r2SCAN run on Ta3WNi2N (Fd-3m) finished: net magnetic moment = 0.00 μB per atom
HSEsol run on K40Cu7AsO16Se8 (Imm2) finished: net magnetic moment = 0.00 μB per atom
HSE06 run on calcium aluminum sulfide Ca2Al2S5 (C2/c) finished: net magnetic moment = 0.00 μB per atom
r2SCAN+rVV10 run on lead bismuth telluride PbBiTe3 (R3m) finished: net magnetic moment = 0.00 μB per atom
r2SCAN+rVV10 run on Th2NiPtSn2 (P-4m2) finished: net magnetic moment = 0.00 μB per atom
r2SCAN run on Rb2Rh4SiAs3 (Amm2) finished: net magnetic moment = 0.00 μB per atom
r2SCAN+rVV10 run on cesium hafnium nitride CsHf8N10 (P2_1/m) finished: net magnetic moment = 0.00 μB per atom
r2SCAN run on Li-Sn compound Li3Sn (Fm-3m) finished: net magnetic moment = 0.00 μB per atom
r2SCAN run on radium protactinium oxide Ra2Pa2O7 (Fd-3m) finished: net magnetic moment = 0.00 μB per atom
r2SCANh run on Ga17Sn6SbO40 (P1) finished: net magnetic moment = 0.00 μB per atom
r2SCAN run on lithium indium niobium oxide Li13InNb14O28 (P3) finished: net magnetic moment = 0.04 μB per atom
r2SCAN run on cubic antiperovskite Ba3BiN finished: net magnetic moment = 0.00 μB per atom
r2SCAN run on Zr-Ru-Ga compound Zr2Ru5Ga2 (Cmcm) (remark: the magnetic order is undecided) finished: net magnetic moment = 0.06 μB per atom
r2SCAN run on CuZnSc2GaO6 (P2_1/m) finished: net magnetic moment = 0.00 μB per atom
r2SCAN run on cobalt nickel silicide CoNiSi (Pnma) (remark: the magnetic order is undecided) finished: net magnetic moment = 0.42 μB per atom
r2SCAN run on Ni-Cu-Al compound NiCu2Al3 (P-3m1) finished: net magnetic moment = 0.00 μB per atom
r2SCAN run on beryllium zirconium nitride Be4ZrN4 (Pnma) finished: net magnetic moment = 0.00 μB per atom
r2SCAN+rVV10 run on BaGaC3 (P6/mmm) finished: net magnetic moment = 0.00 μB per atom
r2SCAN run on Ni3Pb2Sn (P-3m1) finished: net magnetic moment = 0.00 μB per atom
r2SCAN run on nickel aluminum sulfide Ni4Al5S (I4/mmm) finished: net magnetic moment = 0.00 μB per atom
r2SCAN+U run on vanadium molybdenum oxide V2Mo3O12 (P1) finished: net magnetic moment = 0.00 μB per atom
r2SCAN run on La-Ta-Ru compound LaTa2Ru3 (I4/mmm) finished: net magnetic moment = 0.00 μB per atom
r2SCAN run on titanium nitride Ti2N (P-3m1) (remark: the magnetic order is undecided) finished: net magnetic moment = 0.15 μB per atom
optB86b-vdW run on PaNS (Pnma) finished: net magnetic moment = 0.00 μB per atom